Computed values

When the initial uptake of bis(ethylcyclopentadienyl)ruthenium after the inhibitor (dimethylamino)trimethylsilane (100 Pa; a layer with a one-molecule gap in each cell wherever it stays) on pair of bare Ru(0001) and, as its reference, amorphous TiO₂ with 4.1 OH/nm² (precursor partial pressure 10 Pa) is calculated with transition-state theory on optB88-vdW//r²SCAN+rVV10 (no better than guessing on published processes) (remark: r2SCAN+rVV10 missed its lab check on sticking probabilities; first steps on ideal surfaces, not a film's selectivity; one patch of a glass that a learned potential made; this approach missed its lab check on selectivity; uptake on Ru(0001) may be too high; uptake on TiO2 may be too low), the log10 uptake rate on Ru(0001) minus log10 uptake rate on TiO₂ at 150 °C is 15.5, the log10 uptake rate on Ru(0001) minus log10 uptake rate on TiO₂ at 250 °C is 13.5 and the log10 uptake rate on Ru(0001) minus log10 uptake rate on TiO₂ at 350 °C is 12.2.